{"compound": "amorphous MoO3 with 4.1 OH per nm² (a model of molybdenum's native oxide), carrying the product of Mo(MeCp)(CO)2(NO) → Mo(MeCp)(CO)(NO)* + CO", "system": "reaction Mo(MeCp)(CO)(NO)* + H2 → MoH(MeCp)(CO)(NO)* + H* (with that H on an atom that held the fragment, with further changes of bonds), surface cell area 1.46 nm²", "method": "r2SCAN+rVV10", "remark": "not checked against measurements; a spin crossing wasn't calculated; one patch of a glass that a learned potential made; the precursor's own reaction is doubtful", "E_TS − E_IS, with the adsorbed state as initial state (IS) [eV]": 1.09, "ΔE_TS (vs. separated reactants) [eV]": 0.99}
{"compound": "alpha-cristobalite SiO2(101) with a surface Cl concentration of 4.9 atoms nm⁻²", "system": "reaction MoCl5 → MoCl4* + Cl* (opening one of the surface's Si-O bonds), surface cell area 1.63 nm²", "method": "r2SCAN+rVV10", "remark": "this method missed its lab check on barriers; a lower path may exist", "E_TS − E_IS, with the adsorbed state as initial state (IS) [eV]": 3.21, "ΔE_TS (vs. separated reactants) [eV]": 2.81}
{"compound": "a-Al2O3 (7.2 OH/nm²)", "system": "reaction O-H* + Ru(dmpd)2 → O-Ru(dmpd)* + Hdmpd (Ru(dmpd)2 = bis(2,4-dimethylpentadienyl)ruthenium), surface cell area 2.22 nm²", "method": "r2SCAN+rVV10", "remark": "this method missed its lab check on barriers; a lower path may exist; one patch of a glass that a learned potential made; the saddle may be that of another motion; the slab has a lower form", "E_TS − E_IS, with the adsorbed state as initial state (IS) [eV]": 1.26, "ΔE_TS (vs. separated reactants) [eV]": 0.09}
{"compound": "TiN(111), with a full layer of NH in the places of the next N", "system": "reaction Mo(CO)6 → Mo(CO)5* + CO, 0.93 nm² cell", "method": "rev-vdW-DF2//r2SCAN+rVV10", "remark": "r2SCAN+rVV10 missed its lab check on barriers; a lower path may exist", "E_TS − E_IS, with the adsorbed state as initial state (IS) [eV]": 1.30, "ΔE_TS (vs. separated reactants) [eV]": 0.93}
{"compound": "(NH2 + H)/Si(100)-(2×1) (1 NH2 and 1 H per dimer, all NH2 on the same side of the row)", "system": "reaction N-H* + Ru(EtCp)2 → N-Ru(EtCp)* + EtCpH (Ru(EtCp)2 = bis(ethylcyclopentadienyl)ruthenium) at a full inhibitor layer of butanethiol (bound by BuSH + NH2* → C4H9S* + NH3; 3.4 per nm²), less one molecule per cell,, surface cell area 1.18 nm²", "method": "HSE06-D3(BJ)//r2SCAN+rVV10", "remark": "not checked against measurements; crowded by its periodic images", "E_TS − E_IS, with the adsorbed state as initial state (IS) [eV]": 3.64}
{"compound": "clean distorted cubic-phase TaN(100)", "system": "reaction Mo(cht)(CO)3 → C10H7MoO3* + H* (by C-H scission, on the surface's metal atoms; Mo(cht)(CO)3 = tricarbonyl(cycloheptatriene)molybdenum), surface cell area 1.54 nm²", "method": "optB88-vdW//r2SCAN+rVV10", "remark": "r2SCAN+rVV10 missed its lab check on barriers; a structure isn't fully relaxed; its electronic state is in doubt; the adsorbed molecule has a nearly broken bond; the ideal slab's distortion is peculiar to this cell", "E_TS − E_IS, with the adsorbed state as initial state (IS) [eV]": 0.96}
{"compound": "clean (110) facet of W", "system": "reaction C6H5S* + H2O → PhSH + OH* at a full inhibitor layer of benzenethiol (bound by PhSH → C6H5S* + ½ H2; 2.0 per nm²), surface cell area 1.48 nm²", "method": "RPBE//r2SCAN+rVV10", "remark": "r2SCAN+rVV10 missed its lab check on layers' densities and losses", "E_TS − E_IS, with the adsorbed state as initial state (IS) [eV]": 1.30, "ΔE_TS (vs. separated reactants) [eV]": 1.39, "ΔE_r for forming the adsorbed products from the non-interacting reactants [eV]": 1.18, "overall energy change of reaction from isolated reactants to isolated products [eV]": 1.78, "reaction energy from the separated reactants to the separated products, with the surface annealed [eV]": 1.47, "desorption energy E_des of the gas-phase product [eV]": 0.60}
{"compound": "(001)-oriented monoclinic HfO2 with an aminated surface of 3.8 NH2 bridges and 3.8 OH bridges per nm²", "system": "reaction N-H* + RuO4 → N-RuO3(OH)* (with one of the surface's N pulled off it and onto the Ru in the product's settled form), surface cell area 1.06 nm²", "method": "HSE06-D3(BJ)//r2SCAN+rVV10", "remark": "r2SCAN+rVV10 missed its lab check on barriers; includes a rearrangement of the surface; the slab has a lower form", "E_TS − E_IS, with the adsorbed state as initial state (IS) [eV]": 1.32}
{"compound": "β-Si3N4(0001) slab with surface densities of 6.0 nm⁻² for Cl and 6.0 nm⁻² for NH", "system": "reaction Ru(dmbd)(CO)3 → Ru(dmbd)(CO)2* + CO (Ru(dmbd)(CO)3 = tricarbonyl(2,3-dimethylbutadiene)ruthenium), surface cell area 1.50 nm²", "method": "r2SCAN+rVV10", "remark": "this method missed its lab check on barriers", "E_TS − E_IS, with the adsorbed state as initial state (IS) [eV]": 1.67, "ΔE_TS (vs. separated reactants) [eV]": 1.20}
{"compound": "clean (0001) facet of Co", "system": "reaction RuCp2 → Ru(C5H5)* + C5H5* (RuCp2 = bis(cyclopentadienyl)ruthenium), surface cell area 0.84 nm²", "method": "optB88-vdW//r2SCAN+rVV10", "remark": "r2SCAN+rVV10 missed its lab check on barriers; a higher saddle may lie on the way; crowded by its periodic images; the adsorbed molecule has a nearly broken bond", "E_TS − E_IS, with the adsorbed state as initial state (IS) [eV]": 0.81}
{"compound": "amorphous Ta2O5 with 4.7 OH per nm², carrying the product of O-H* + Ru(acac)3 → O-Ru(acac)2* + Hacac", "system": "reaction Ru(acac)2* + H2 → RuH(acac)* + Hacac, surface cell area 1.27 nm²", "method": "optB88-vdW//r2SCAN+rVV10", "remark": "not checked against measurements; a higher saddle may lie on the way; an unconfirmed saddle; one patch of a glass that a learned potential made; the slab has a lower form", "E_TS − E_IS, with the adsorbed state as initial state (IS) [eV]": 1.47}
{"compound": "bare Mo(110)", "system": "reaction MoCl5 → MoCl4* + Cl* at a full inhibitor layer of phenylphosphonic acid (bound by PhPO3H2 → PC6H6O3* + ½ H2; 2.0 per nm²), 1.54 nm² cell", "method": "rev-vdW-DF2//r2SCAN+rVV10", "remark": "not checked against measurements; from a constrained structure, not a true saddle; the adsorbed precursor is ionized, so this holds only at about one per cell; the inhibitors move aside, over an unknown barrier", "E_TS − E_IS, with the adsorbed state as initial state (IS) [eV]": 1.35}